Calculated properties

[AM05] CdSiPBi (I212121): cell volume per atom = 26.5 Å3/atom
[r2SCAN+rVV10] Os2N (P63/mmc): DOS near EF (about ±0.2 eV) = 0.634 states/eV per atom
[HSE03] CoIr3Sb4Te4 (R3), +2.4% biaxial strain in the (0001) plane: calculated bandgap = 0.95 eV
[DFT-r2SCAN] Ag2POF5 (Imm2), on the lattice of Ag2AsOF5: orientationally averaged electronic relative permittivity εr,∞ = 2.208, n∞ (orientational average) = 1.486
[rVV10+SOC] CuBrCl (P21/m) (remark: doubtful): magnetic moment = 0.08 μ_B/atom
[DFT-r2SCAN] La2OSe2 (Ibam): directionally averaged hole effective mass (harmonic mean) = 0.521 m_0
[DFT-PBEsol] Cs2Sr2SbAs (P4mm): heat of formation = -0.80 eV atom⁻¹
[DFT-HSE06] Ga4PSb3 (Cm): cell volume per atom = 26.6 Å3/atom
[DFT (LDA)] Ti2WRu intermetallic (Fm-3m): cell volume per atom = 14.4 Å3/atom
[DFT (LDA)] strontium iridium hydride (Sr2IrH5) (I4mm), uniaxial strain ε = +2.4% along [001] (remark: without LO-TO splitting): top zone-centre optical mode = 1976 cm^-1
[SevenNet-l3i5 (machine-learned potential)] CrRu2Pb intermetallic (R-3m): bulk elastic modulus = 178 GPa
[PBEsol+SOC] TaCrSiC3 (P3m1): calculated bandgap = 0.00 eV
[OFR2] Sn3TeSeI2 (Cm): heat of formation = -0.47 eV atom⁻¹
[DFT-PBEsol] half-Heusler TiPtGe: calculated bandgap = 0.89 eV
[DFT-r2SCAN] BaRa3F8 (Pm-3m): cell volume per atom = 21.3 Å3/atom
[LDA (VWN)] TiNbV4 intermetallic (F-43m): DOS near EF (about ±0.2 eV) = 1.840 states/eV per atom
[OFR2] Cs2RuClBr5 (I4mm): magnetic moment = 0.22 μ_B/atom
[SG4] Al2GeS (I-42d): wavenumber of the lowest-lying optical phonon at the Brillouin zone centre (negative if imaginary) = 79.51 cm^-1, orientationally averaged electronic relative permittivity εr,∞ = 10.89, n∞ (orientational average) = 3.299
[DFT-r2SCAN] ZnAu2Al (P63/mmc): calculated bandgap = 0.00 eV
[DFT-PBEsol] Y3ScAg6 (Amm2): polycrystalline P-wave velocity = 3.989 km/s, isotropic aggregate VS = 1.899 km/s, ΘD (elastic) = 231.1 K
[TASK] SrMgNBr (R-3m): directionally averaged hole effective mass (harmonic mean) = 1.270 m_0
[DFT-PBEsol] MgCu4Tl intermetallic (F-43m): bulk elastic modulus = 109 GPa
[DFT-PBEsol] Cd2Zn4Se3Te3 (P3m1): bulk elastic modulus = 52 GPa
[r2SCAN+SOC] silver lithium lanthanum phosphide (AgLi2LaP2) (P-3m1), uniaxial strain ε = +1.5% along [0001]: calculated Eg^dir = 0.722 eV